## low-density amorphous structure of InGaZnO4 at 4.75 grams per cubic centimetre, In atom (bonded to 5 O; 3.74 Å from the defect) at interstitial H (charge -1; as H on metal; nearest metals Ga at 1.6 Å, Zn at 2.1 Å, Ga at 3.2 Å, Zn at 3.4 Å and In at 3.7 Å)
r2SCAN results
remark: such values missed their lab check, which had only other elements; a learned potential made the glass; usually not the lowest form at this charge; the sign means little, as η is near 1
¹¹⁵In quadrupole coupling C_Q (eQV_zz/h): 321 MHz
EFG asymmetry parameter η: 0.95

## amorphous In-Ga-Zn-O (In:Ga:Zn = 2:1:1), In atom (bonded to 6 O; 2.69 Å from the defect) at an O vacancy (charge 0; the missing O was bonded to 2 In and 1 Ga; nearest metals In at 1.6 Å, In at 1.8 Å, In at 2.7 Å, Ga at 2.8 Å and Ga at 3.4 Å)
HSE06 on r2SCAN geometries results
remark: such values missed their lab check, which had only other elements; a learned potential made the glass
¹¹⁵In quadrupole coupling C_Q (eQV_zz/h): -138 MHz